Simulation summary

G0W0@ωB97X-D3(BJ)//ωB97X-D3(BJ) run on gaseous Nb(OMe)3, name: trimethoxoniobium (remark: not checked against measurements) finished: binding energy of occupied level 7 (counted from the highest, with levels of like energy grouped) = 22.1 eV, binding energy of occupied level 8 (counted from the highest, with levels of like energy grouped) = 30.2 eV
G0W0@ωB97X-D3(BJ)//ωB97X-D3(BJ) run on gaseous BH2(NiPr2), name: (diisopropylamino)borane finished: binding energy of occupied level 7 (counted from the highest, with levels of like energy grouped) = 13.8 eV, binding energy of occupied level 8 (counted from the highest, with levels of like energy grouped) = 14.3 eV, binding energy of occupied level 9 (counted from the highest, with levels of like energy grouped) = 14.7 eV, binding energy of occupied level 10 (counted from the highest, with levels of like energy grouped) = 15.0 eV, binding energy of occupied level 11 (counted from the highest, with levels of like energy grouped) = 15.4 eV, binding energy of occupied level 12 (counted from the highest, with levels of like energy grouped) = 16.3 eV
G0W0@ωB97X-D3(BJ)//ωB97X-D3(BJ) run on gaseous Ru(allyl)(CO), name: (allyl)(carbonyl)ruthenium (remark: not checked against measurements) finished: binding energy of occupied level 7 (counted from the highest, with levels of like energy grouped) = 9.4 eV, binding energy of occupied level 8 (counted from the highest, with levels of like energy grouped) = 9.6 eV, binding energy of occupied level 9 (counted from the highest, with levels of like energy grouped) = 11.3 eV, binding energy of occupied level 10 (counted from the highest, with levels of like energy grouped) = 13.4 eV, binding energy of occupied level 11 (counted from the highest, with levels of like energy grouped) = 13.6 eV, binding energy of occupied level 12 (counted from the highest, with levels of like energy grouped) = 14.7 eV
G0W0@ωB97X-D3(BJ)//ωB97X-D3(BJ) run on gaseous NiI(NH2), name: amidoiodonickel (remark: not checked against measurements) finished: binding energy of occupied level 7 (counted from the highest, with levels of like energy grouped) = 10.6 eV, binding energy of occupied level 8 (counted from the highest, with levels of like energy grouped) = 10.7 eV, binding energy of occupied level 9 (counted from the highest, with levels of like energy grouped) = 11.0 eV, binding energy of occupied level 10 (counted from the highest, with levels of like energy grouped) = 11.6 eV, binding energy of occupied level 11 (counted from the highest, with levels of like energy grouped) = 11.9 eV, binding energy of occupied level 12 (counted from the highest, with levels of like energy grouped) = 12.2 eV